Calculated properties

## triclinic MoWOsTe₄ (P1̄)
PBEsol+U results
remark: doubtful: it includes the strain energy of another functional's geometry
formation energy referenced to the P1̄ phases of Mo₂OsTe₄ and W₂OsTe₄: -9.178 meV atom⁻¹